{"formula": "Ca2Pt3AuGe4", "sg": "No. 115", "xc": "r2SCAN", "absorption cross section per unit volume of a small sphere in water from 400 to 700 nm [μm²/μm³]": 29, "absorption cross section per unit volume of a small sphere in water from 700 to 1350 nm [μm²/μm³]": 4.9}
{"formula": "CaNi2H6", "sg": "No. 191", "xc": "r2SCAN", "interband part of Im ε(ω) at a photon energy of 0.5 eV": 5.4, "interband part of Im ε(ω) at a photon energy of 0.75 eV": 9.0, "interband part of Im ε(ω) at a photon energy of 1 eV": 9.7, "interband part of Im ε(ω) at a photon energy of 1.25 eV": 7.5, "interband part of Im ε(ω) at a photon energy of 1.5 eV": 6.1, "interband part of Im ε(ω) at a photon energy of 2 eV": 4.2}
{"formula": "LaEu2PdPt2Pb3", "sg": "Amm2", "xc": "r2SCAN", "D(E_F) [per eV per atom]": 0.87}
{"formula": "NbN2F5", "sg": "No. 44", "xc": "r²SCAN+SOC", "E_g (r2SCAN+SOC) [eV]": 5.73}